According to DFT (PBEsol), a two-dimensional (2D) nanosheet of BiGe2S5Sb (biaxially strained in plane by +1.5%) has a strain energy of 3.416 meV atom⁻¹ and an average in-plane stress σ2D (+ tensile, − compressive) of 2.544 N/m.
At the DFT (PBEsol) level, HfO5W (#8) (under biaxial strain of +1% in the (100) plane) shows a strain energy of 2.241 meV atom⁻¹ and a mean in-plane normal stress in the tension-positive convention of 2.746 GPa.
At the SevenNet-0 (machine-learned potential) level, B20 RuGe (P213) (+2% biaxial strain in the (111) plane) shows a strain energy of 6.403 meV atom⁻¹ and a mean in-plane normal stress in the tension-positive convention of 3.675 GPa.
According to DFT (PBEsol), BaO6PbZr2 (#25) (+1.6% strain along [001], no Poisson relaxation) has a strain energy of 2.293 meV atom⁻¹ and a uniaxial stress σ (positive in tension) of 3.085 GPa.